DFT results

Calculations on CaIr2In2 in I4/mmm, No. 139 (uniaxial strain ∥ [001]: +3%) with TPSS yield a D(E) averaged from about 0.2 eV below to about 0.2 eV above E_F of 0.472 states/eV per atom, an E(ε) − E(0) of 4.460 meV atom⁻¹ and a uniaxial normal stress (compression negative) of 2.353 GPa.